First-principles data

K₂ZrPoO₆ (space group Fm3̄m) / DFT-r2SCAN / Poisson's ratio (Hill) 0.226 / longitudinal sound speed in the polycrystalline material 7.072 km s⁻¹ / vt (polycrystal) 4.208 km s⁻¹ / Debye characteristic temperature from elastic data 575.4 K
NbW₂Mo₄ (space group C2/m), under 4 GPa / SOGGA / mean atomic volume 15 A^3/atom
CuCo2Sn2 (space group Pmma), +1.6% biaxial strain in the (100) plane, other dimensions held / DFT-r2SCAN / calculated bandgap energy 0.0 eV
YLuFe₂CGe₂ (space group Cm) / PET-OMat-S (machine-learned potential) / frequency of the lowest Γ-point optical mode (negative values denote imaginary frequencies) 92.39 cm-1